Simulation summary

DFT (r2SCAN) run on Pb₄CdSnS₆ in No. 164 (remark: doubtful) finished: electron effective mass = 0.27 m_e
MACE-MPA-0 (machine-learned potential) run on SrBePH in No. 156 finished: lowest optical phonon at the zone centre (negative if imaginary) = 176.5 cm⁻¹
hybrid DFT (HSE06) run on hexagonal germanium(IV) oxide, -0.8% uniaxial strain parallel to [11̄00] finished: calculated band gap = 5.5 eV [measured: unstrained GeO2 (hexagonal, quartz type, P3121): band gap 6.6 eV]
DFT (r2SCAN) run on LaAg₂Al₂ in No. 139 finished: volume = 22 Å³/atom
HSE06+BSE run on MnAlF5 in Immm finished: binding energy of the lowest direct exciton = 2.319 eV, refractive index at 589 nm with excitons = 1.405
DFT (LDA) run on Cs₂BaMnBr₆ in No. 164 finished: calculated band gap = 1.8 eV
DFT (LDA) run on InZn₂ in No. 12 finished: volume = 17 Å³/atom
DFT (r2SCAN) run on RbLiCdTe₂ in No. 119 finished: mean lattice thermal conductivity at 300 K = 0.876 W/(m K), lattice thermal conductivity across the c axis at 300 K = 1.075 W/(m K), lattice thermal conductivity along the c axis at 300 K = 0.479 W/(m K), mean lattice thermal conductivity at 300 K with a single isotope of each element = 0.889 W/(m K)
PET-OMat-S (machine-learned potential) run on MgHg2ZnTe4 in P3m1, +2.25% shear strain between [11-20] and [0001] finished: lowest optical phonon at the zone centre (negative if imaginary) = 18.59 cm⁻¹
DFT-PBEsol run on NiAg₄Sn in No. 12 finished: volume = 16 Å³/atom
SOGGA run on NiCuAl in No. 74 finished: formation energy = -0.1 eV/atom
DFT-PBEsol run on TaPd₂ in No. 71 (remark: doubtful: the average over energy may be far from the value at the Fermi level itself, and can even change the other way) finished: density of states within about 0.2 eV of the Fermi level = 0.584 states/eV per atom